Relaxed structures from a DFT study of Bi on As's site at the As core of the 90° Shockley partial in GaAs (F-43m)

They can include metastable forms and reference structures, such as a clean host or a free molecule. Learned potentials proposed many of the starting structures, and made any amorphous part.

The defect in the dipole's cell (As287BiGa288, charge -3, net moment 1 μB), relaxed in r2SCAN:
576
Lattice="19.6274 -19.6999 0.0151 21.968 19.6999 -0.0305 0 0 16.0337" pbc="T T T"
As 20.437 -16.827 0.021
Ga 22.723 -15.996 0.019
As 15.677 -13.537 0.014
As 22.623 -13.54 0.014
Ga 17.995 -12.716 0.017
Ga 24.902 -12.679 0.006
As 10.974 -10.264 0.02
As 17.963 -10.254 0.013
As 24.87 -10.24 0.005
Ga 20.282 -9.438 0.012
As 20.311 -6.982 0.014
As 27.179 -7.007 0.004
Ga 22.626 -6.156 0.01
Ga 29.48 -6.225 0.014
Ga 8.594 -6.117 0.017
Ga 15.694 -6.144 0.006
As 29.499 -3.797 0.003
As 8.504 -3.659 0.02
As 15.819 -3.687 0.002
As 22.733 -3.704 0.016
Ga 3.819 -2.868 0.02
Ga 18.178 -2.873 0.009
Ga 25.047 -2.867 0
As 18.513 -0.428 0.009
As 25.287 -0.424 0.026
Ga 1.155 0.417 0.047
Ga 20.834 0.418 -0.002
As 28.128 2.806 0.001
As 35.437 2.816 0.001
As 21.139 2.867 0.006
As 14.359 3.001 -0.005
Ga 30.549 3.546 0.026
Ga 16.643 3.749 0.004
Ga 23.48 3.694 0.004
Ga 37.744 3.699 -0.005
As 30.594 6.063 0
As 16.714 6.183 0.002
As 23.586 6.155 0.003
Ga 32.927 6.936 -0.009
Ga 19.008 6.993 -0.001
Ga 25.919 6.969 0.005
As 19.025 9.439 -0.003
As 25.948 9.434 -0.002
Ga 14.434 10.215 0.01
Ga 21.324 10.262 -0.006
Ga 28.275 10.257 0.001
As 14.406 12.647 0.032
As 21.286 12.714 -0.012
As 28.247 12.723 -0.01
Ga 16.687 13.483 -0.02
Ga 23.588 13.54 -0.012
As 23.486 15.994 -0.016
Ga 18.858 16.803 -0.021
Ga 31.817 -3.166 0.085
As 3.486 -0.415 0.096
Ga 7.914 0.4 0.062
Ga 13.881 0.62 0.277
Bi 32.223 -0.543 0.435
Ga 11.641 0.614 1.31
As 34.726 -0.576 1.806
Ga 12.173 -6.052 1.946
As 12.235 -3.569 1.857
As 10.969 2.935 1.901
Ga 8.705 7.018 1.95
As 16.985 -16.824 2.018
Ga 19.283 -15.99 2.023
As 19.169 -13.535 2.018
As 26.047 -13.503 1.994
Ga 14.46 -12.756 2.018
Ga 21.472 -12.716 2.016
As 14.458 -10.269 2.012
As 21.435 -10.261 2.014
As 28.307 -10.255 1.991
Ga 30.619 -9.501 2
Ga 9.814 -9.394 2.026
Ga 16.791 -9.44 2.019
Ga 23.737 -9.43 2.013
As 30.608 -7.082 2.002
As 16.828 -6.97 2.026
As 23.76 -6.981 2.013
As 9.826 -6.899 2.017
Ga 19.164 -6.158 2.02
Ga 26.067 -6.165 2.005
As 5.034 -3.671 2.03
As 19.282 -3.699 2.03
As 26.147 -3.714 2.003
Ga 35.115 -2.981 1.988
Ga 21.617 -2.865 2.019
Ga 28.456 -2.908 2.005
Ga 14.676 -2.811 1.987
As 21.876 -0.413 2.039
As 28.614 -0.441 1.961
Ga 17.489 0.407 2.042
Ga 24.205 0.429 2.015
Ga 39.31 0.42 1.993
As 4.243 2.872 2.008
As 17.715 2.864 2.01
As 24.617 2.869 2.015
Ga 34.143 3.549 2.006
Ga 20.02 3.695 2.014
Ga 27.005 3.666 2.011
Ga 6.494 3.757 1.967
Ga 13.212 3.823 1.973
As 27.081 6.14 2.012
As 34.091 6.062 1.993
As 13.272 6.24 2.001
As 20.13 6.152 2.006
Ga 29.435 6.929 2.011
Ga 15.579 6.984 2.006
Ga 22.442 6.981 2.007
As 15.586 9.415 2.009
As 22.476 9.44 2.001
As 29.462 9.425 2.001
Ga 17.873 10.247 2.002
Ga 24.791 10.268 2.001
As 17.834 12.692 1.995
As 24.766 12.729 1.996
Ga 20.119 13.524 1.992
Ga 27.082 13.568 1.999
As 20.014 15.974 1.983
Ga 22.292 16.813 1.985
As 21.996 19.272 1.999
Ga 32.9 -6.297 2.085
As 32.867 -3.877 2.144
Ga 7.351 -2.791 2.068
As 15.2 -0.401 2.067
Ga 4.673 0.425 2.08
As 31.664 2.794 2.115
As 7.052 -0.336 2.212
Ga 30.845 0.452 2.456
As 11.752 -0.361 3.638
Ga 11.189 -2.75 3.918
As 38.135 -0.429 3.943
Ga 35.754 0.388 3.882
Ga 9.859 3.806 3.931
As 9.848 6.236 3.946
As 20.442 -16.826 4.026
Ga 22.731 -15.996 4.028
As 15.674 -13.547 4.018
As 22.618 -13.544 4.02
Ga 17.993 -12.723 4.019
Ga 24.908 -12.719 4.013
As 10.977 -10.263 4.025
As 17.965 -10.262 4.018
As 24.863 -10.275 4.013
Ga 27.159 -9.473 4.001
Ga 13.298 -9.392 4.008
Ga 20.283 -9.443 4.018
As 20.317 -6.987 4.019
As 27.151 -7.044 4.008
As 13.317 -6.901 3.987
Ga 29.463 -6.328 4.002
Ga 22.631 -6.155 4.016
Ga 15.671 -6.113 4.028
Ga 8.673 -6.004 4.028
As 29.437 -3.919 3.988
As 36.23 -3.759 4.014
As 22.74 -3.703 4.017
As 15.764 -3.646 4.041
As 8.702 -3.495 4.035
Ga 3.792 -2.877 4.022
Ga 18.145 -2.855 4.034
Ga 25.056 -2.878 4.008
As 3.462 -0.421 4.027
As 25.285 -0.424 4.024
Ga 1.143 0.417 4.013
Ga 27.596 0.374 3.98
As 28.132 2.817 4.042
As 35.423 2.841 3.99
As 14.284 2.871 3.963
As 21.143 2.87 4.022
As 7.576 3 3.996
Ga 16.582 3.678 4.008
Ga 23.481 3.703 4.017
Ga 37.748 3.69 3.981
As 16.685 6.132 4.008
As 23.595 6.166 4.012
Ga 32.936 6.939 4.006
Ga 12.14 7.02 4.004
Ga 18.984 6.962 4.009
Ga 25.929 6.989 4.01
As 12.132 9.442 4.007
As 19.013 9.416 4.004
As 25.97 9.46 4.004
Ga 14.446 10.189 4.021
Ga 21.312 10.249 4.005
Ga 28.303 10.297 4.001
As 14.431 12.609 4.044
As 21.276 12.703 3.997
As 28.309 12.783 3.996
Ga 16.689 13.497 4.006
Ga 23.576 13.53 3.997
As 23.467 15.984 3.99
Ga 18.851 16.815 3.979
Ga 31.66 -3.055 4.134
As 18.476 -0.41 4.103
Ga 14.049 0.397 4.055
Ga 20.811 0.421 4.068
Ga 30.551 3.642 4.109
As 30.582 6.123 4.059
Ga 8.083 0.613 4.298
As 31.093 -0.653 4.646
Ga 10.316 0.606 5.336
As 28.849 -0.629 5.818
As 34.796 -0.449 5.924
As 10.943 2.929 5.913
As 16.961 -16.829 6.022
Ga 19.267 -16.002 6.027
As 19.159 -13.543 6.027
As 26.045 -13.501 6.031
Ga 14.503 -12.71 6.023
Ga 21.465 -12.724 6.026
As 21.428 -10.268 6.024
As 28.308 -10.257 6.005
As 14.481 -10.238 6.009
Ga 30.612 -9.475 6.026
Ga 9.817 -9.396 6.031
Ga 16.81 -9.427 6.022
Ga 23.729 -9.441 6.016
As 30.599 -7.053 6.03
As 16.848 -6.966 6.017
As 23.749 -6.993 6.021
As 9.826 -6.902 6.031
Ga 32.9 -6.287 6.043
Ga 19.181 -6.154 6.024
Ga 26.057 -6.198 6.017
Ga 12.171 -6.054 6.012
As 26.114 -3.755 6.018
As 5.007 -3.7 6.016
As 19.306 -3.7 6.023
As 12.223 -3.566 6.011
Ga 28.42 -3.034 5.991
Ga 21.645 -2.866 6.029
Ga 35.062 -2.91 5.996
Ga 7.31 -2.811 6.017
As 21.953 -0.418 6.047
Ga 24.273 0.431 6.048
Ga 39.267 0.412 5.963
As 4.237 2.878 6.02
As 17.691 2.861 6.023
As 24.614 2.878 6.028
Ga 13.233 3.72 5.977
Ga 20.011 3.687 6.022
Ga 26.981 3.688 6.022
Ga 34.238 3.674 6.027
Ga 6.499 3.76 6.025
As 20.123 6.147 6.016
As 34.153 6.146 6.007
As 13.258 6.167 5.995
As 27.076 6.157 6.021
Ga 8.709 7.009 5.967
Ga 15.561 6.953 6.012
Ga 22.438 6.974 6.015
Ga 29.417 6.984 6.041
As 15.584 9.388 6.019
As 22.472 9.433 6.009
As 29.452 9.46 6.019
Ga 17.87 10.233 6.007
Ga 24.787 10.256 6.009
As 17.839 12.679 6.003
As 24.755 12.715 6
Ga 20.119 13.531 5.998
Ga 27.069 13.546 5.994
As 20.017 15.986 5.985
Ga 22.295 16.825 5.991
As 21.999 19.285 5.985
As 32.857 -3.866 6.071
Ga 14.631 -2.781 6.068
As 6.763 -0.401 6.098
Ga 4.486 0.415 6.061
Ga 17.301 0.418 6.099
As 31.902 2.834 6.081
As 14.911 -0.331 6.213
Ga 32.499 0.427 6.272
As 10.204 -0.385 7.642
Ga 10.813 -2.773 7.918
Ga 9.872 3.779 7.932
As 20.435 -16.827 8.033
Ga 22.721 -15.997 8.034
As 15.677 -13.54 8.031
As 22.622 -13.54 8.03
Ga 17.994 -12.716 8.034
Ga 24.902 -12.678 8.023
As 10.98 -10.256 8.038
As 17.967 -10.252 8.031
As 24.872 -10.239 8.023
Ga 13.311 -9.419 8.018
Ga 20.286 -9.434 8.03
Ga 27.174 -9.438 8.01
As 20.322 -6.975 8.032
As 27.185 -7.001 8.023
As 13.351 -6.943 7.995
Ga 29.49 -6.218 8.036
Ga 8.595 -6.115 8.036
Ga 15.699 -6.14 8.025
Ga 22.641 -6.149 8.031
As 29.517 -3.787 8.027
As 36.222 -3.758 7.989
As 8.504 -3.658 8.038
As 15.825 -3.684 8.022
As 22.763 -3.691 8.035
Ga 3.817 -2.866 8.033
Ga 18.186 -2.869 8.033
Ga 25.093 -2.866 8.037
As 18.526 -0.425 8.037
As 25.485 -0.423 7.976
As 38.213 -0.433 7.981
Ga 35.865 0.333 7.995
Ga 1.139 0.415 8.044
Ga 20.853 0.417 8.041
Ga 27.887 0.394 7.982
As 28.19 2.845 7.994
As 35.441 2.806 8.013
As 7.631 2.882 8.005
As 21.142 2.868 8.03
As 14.357 3.002 8.015
Ga 23.481 3.697 8.035
Ga 37.741 3.692 8.008
Ga 16.641 3.751 8.025
As 30.601 6.108 8.023
As 9.841 6.212 7.967
As 16.713 6.183 8.022
As 23.585 6.157 8.025
Ga 32.943 6.947 8.017
Ga 12.139 6.993 7.996
Ga 19.006 6.996 8.019
Ga 25.919 6.967 8.03
As 12.132 9.422 8.006
As 19.025 9.441 8.015
As 25.949 9.433 8.019
Ga 14.437 10.2 8.015
Ga 21.324 10.266 8.011
Ga 28.271 10.267 8.024
As 14.414 12.626 8.029
As 21.286 12.718 8.003
As 28.246 12.73 8.01
Ga 16.68 13.501 7.995
Ga 23.587 13.543 8.004
As 23.484 15.997 7.996
Ga 18.848 16.809 7.984
Ga 31.813 -3.025 8.098
As 3.476 -0.414 8.101
Ga 7.916 0.401 8.079
Ga 30.603 3.615 8.055
Ga 13.875 0.623 8.298
As 32.304 -0.675 8.382
Ga 11.637 0.616 9.331
As 12.236 -3.567 9.874
As 34.67 -0.515 9.923
As 10.966 2.937 9.919
As 16.982 -16.826 10.032
Ga 19.278 -15.991 10.037
As 19.171 -13.535 10.034
As 26.048 -13.5 10.011
Ga 14.469 -12.75 10.037
Ga 21.474 -12.713 10.033
As 14.467 -10.263 10.029
As 21.441 -10.257 10.031
As 28.307 -10.247 10.011
Ga 30.615 -9.479 10.023
Ga 9.817 -9.391 10.045
Ga 16.799 -9.433 10.037
Ga 23.742 -9.423 10.032
As 30.604 -7.057 10.035
As 16.838 -6.964 10.043
As 23.773 -6.973 10.033
As 9.827 -6.897 10.034
Ga 19.176 -6.15 10.039
Ga 26.08 -6.151 10.03
Ga 12.175 -6.05 9.964
As 5.03 -3.669 10.047
As 19.306 -3.691 10.046
As 26.188 -3.701 10.04
Ga 21.649 -2.856 10.04
Ga 35.12 -2.907 10.001
Ga 14.677 -2.809 10.003
As 21.987 -0.411 10.036
As 28.812 -0.447 10.039
Ga 24.37 0.409 10.023
Ga 39.308 0.416 9.986
As 4.241 2.874 10.023
As 17.715 2.867 10.029
As 24.65 2.864 10.025
Ga 34.169 3.547 10.021
Ga 27.037 3.643 10.044
Ga 20.02 3.699 10.033
Ga 6.492 3.76 9.984
Ga 13.21 3.825 9.991
As 27.096 6.126 10.023
As 34.11 6.064 10.012
As 13.271 6.242 10.02
As 20.129 6.155 10.024
Ga 29.442 6.944 10.039
Ga 8.705 7.024 9.968
Ga 15.578 6.986 10.023
Ga 22.44 6.984 10.027
As 15.585 9.417 10.023
As 22.474 9.443 10.019
As 29.462 9.434 10.021
Ga 17.87 10.253 10.016
Ga 24.79 10.27 10.02
As 17.831 12.698 10.006
As 24.763 12.731 10.013
Ga 20.117 13.529 10.005
Ga 27.08 13.571 10.019
As 20.011 15.977 9.99
Ga 22.288 16.815 9.995
As 21.996 19.273 9.998
Ga 32.906 -6.297 10.059
As 32.909 -3.897 10.079
Ga 28.508 -2.895 10.052
Ga 7.348 -2.79 10.085
As 15.198 -0.399 10.083
Ga 4.666 0.426 10.09
Ga 17.486 0.41 10.059
As 31.731 2.771 10.072
As 7.047 -0.335 10.226
Ga 31.175 0.35 10.202
As 11.749 -0.361 11.655
Ga 11.187 -2.75 11.935
Ga 35.889 0.369 11.87
Ga 9.857 3.809 11.948
As 20.44 -16.824 12.042
Ga 22.729 -15.993 12.044
As 15.683 -13.543 12.035
As 22.622 -13.54 12.037
Ga 17.998 -12.718 12.037
Ga 24.912 -12.709 12.03
As 10.982 -10.262 12.041
As 17.972 -10.257 12.036
As 24.872 -10.262 12.032
Ga 13.302 -9.389 12.023
Ga 20.29 -9.436 12.035
Ga 27.168 -9.447 12.02
As 20.328 -6.98 12.036
As 27.172 -7.014 12.033
As 13.32 -6.898 12.003
Ga 29.471 -6.235 12.033
Ga 15.675 -6.11 12.043
Ga 22.644 -6.144 12.036
Ga 8.672 -6.004 12.046
As 36.239 -3.75 12.013
As 22.771 -3.693 12.038
Ga 3.787 -2.876 12.037
Ga 18.152 -2.851 12.043
Ga 25.095 -2.859 12.048
As 3.462 -0.42 12.039
As 38.241 -0.43 11.99
Ga 1.144 0.42 12.019
Ga 20.85 0.416 12.05
As 35.441 2.826 12.015
As 14.282 2.871 11.979
As 21.155 2.868 12.03
As 7.574 3.002 12.013
Ga 16.579 3.684 12.024
Ga 23.497 3.692 12.03
Ga 37.747 3.692 12.001
As 16.683 6.138 12.027
As 9.848 6.239 11.963
As 23.6 6.158 12.023
Ga 32.944 6.939 12.016
Ga 12.139 7.027 12.021
Ga 18.982 6.966 12.025
Ga 25.935 6.979 12.022
As 12.132 9.45 12.023
As 19.01 9.419 12.018
As 25.972 9.453 12.017
Ga 14.445 10.201 12.032
Ga 21.31 10.252 12.021
Ga 28.303 10.296 12.022
As 14.43 12.62 12.039
As 21.272 12.706 12.012
As 28.307 12.783 12.015
Ga 16.689 13.508 12.015
Ga 23.572 13.532 12.013
As 23.462 15.986 12.004
Ga 18.867 16.814 11.999
As 29.519 -3.823 12.053
As 15.769 -3.643 12.054
As 8.7 -3.495 12.052
Ga 31.81 -3.02 12.063
As 18.502 -0.408 12.101
As 25.429 -0.419 12.054
Ga 27.813 0.334 12.148
Ga 14.045 0.397 12.07
As 28.175 2.81 12.065
Ga 30.586 3.602 12.078
As 30.602 6.097 12.055
As 31.42 -0.678 12.327
Ga 8.078 0.614 12.313
Ga 10.312 0.606 13.352
As 34.955 -0.449 13.947
Ga 32.684 0.472 13.949
As 10.942 2.929 13.929
As 16.967 -16.827 14.046
Ga 19.27 -15.997 14.048
As 19.165 -13.538 14.045
As 26.046 -13.499 14.047
Ga 14.507 -12.705 14.036
Ga 21.47 -12.718 14.043
As 21.434 -10.261 14.041
As 28.31 -10.251 14.021
As 14.483 -10.234 14.025
Ga 30.612 -9.46 14.039
Ga 9.816 -9.399 14.045
Ga 16.812 -9.425 14.037
Ga 23.736 -9.427 14.033
As 16.848 -6.965 14.032
As 23.763 -6.978 14.041
As 30.604 -7.038 14.042
As 9.825 -6.905 14.047
Ga 19.181 -6.153 14.037
Ga 26.07 -6.156 14.037
Ga 12.17 -6.055 14.027
As 5.003 -3.7 14.033
As 19.304 -3.7 14.034
As 12.223 -3.567 14.026
Ga 21.641 -2.867 14.035
Ga 35.094 -2.92 14.012
Ga 7.307 -2.811 14.034
Ga 28.465 -2.833 14.029
As 21.951 -0.421 14.04
Ga 24.273 0.419 14.026
Ga 39.339 0.421 13.993
As 4.235 2.879 14.037
As 17.693 2.861 14.033
As 24.626 2.869 14.038
Ga 13.233 3.72 13.992
Ga 20.015 3.684 14.029
Ga 27 3.684 14.038
Ga 34.246 3.685 14.028
Ga 6.497 3.761 14.041
As 20.125 6.145 14.028
As 13.259 6.167 14.009
As 27.079 6.153 14.033
As 34.159 6.153 14.023
Ga 8.71 7.014 13.983
Ga 15.558 6.965 14.031
Ga 22.441 6.971 14.026
Ga 29.428 6.955 14.043
As 15.577 9.404 14.04
As 22.471 9.431 14.022
As 29.458 9.441 14.03
Ga 17.869 10.234 14.023
Ga 24.787 10.253 14.021
As 17.837 12.678 14.013
As 24.753 12.713 14.014
Ga 20.119 13.529 14.018
Ga 27.067 13.545 14.012
As 20.021 15.981 14.009
Ga 22.3 16.822 14.014
As 22.047 19.286 14.017
Ga 32.915 -6.29 14.053
As 32.889 -3.879 14.066
As 26.174 -3.715 14.051
Ga 14.632 -2.782 14.08
As 29 -0.472 14.117
As 6.76 -0.4 14.115
Ga 4.481 0.415 14.078
Ga 17.31 0.417 14.097
As 31.916 2.834 14.061
As 14.917 -0.331 14.221
As 10.203 -0.386 15.658
Ga 10.813 -2.774 15.934
Ga 27.628 0.347 15.911
Ga 9.873 3.778 15.948
Ga 13.305 -9.424 16.033
Ga 27.172 -9.442 16.025
As 13.347 -6.948 16.011
As 36.234 -3.779 16.009
As 38.277 -0.433 16.007
Ga 35.967 0.372 15.977
As 7.631 2.882 16.021
As 9.842 6.211 15.982
Ga 12.14 6.991 16.009
As 12.134 9.419 16.014
